Calculated properties

At the hybrid DFT (HSE06) level, N on O's site near the interface of amorphous HfO2 on amorphous InGaZn4O7 (6.7 Å into the amorphous InGaZn4O7 from interface 1) (remark: one site in one model; a metastable level; the glass itself may hold the carrier; includes a wider rearrangement of the stack; an unsure charge correction; its depth differs with its charge; this method missed its lab check) shows a trap energy ET − EV for the +5/+4 transition, with respect to the a-InGaZn4O7 valence band of 2.00 eV.

At the TASK level, interstitial F near the interface of amorphous Al2O3 on amorphous InGaZn4O7 (5.3 Å into the amorphous Al2O3 from interface 1, bonded to 2 Al at charge +1, bonded to 1 Al at charge -1) (remark: one site in one model; one charge is only metastable; the glass itself may hold the carrier; includes a wider rearrangement of the stack; involves a charge at which the stack's own anions bond to each other; its depth differs with its charge; the same calculation in HSE06 missed its lab check) shows a trap energy ET − EV for the +1/-1 transition, with respect to the a-InGaZn4O7 valence band of -0.14 eV.